Task: estimate the DD-PBE0 on HSE06 geometries result for the B_Al–Zr_Al complex in aluminum nitride (AlN) (charge 0, spin 1/2, about C1 symmetry, nucleus: Al with 4 N at 1.87 to 1.91 Å, 3.03 Å from the atom with the most spin).
Answer: quadrupole coupling eQVzz/h of ²⁷Al -3.03 MHz and net spin on the atom (in its Voronoi cell) 0.013 electrons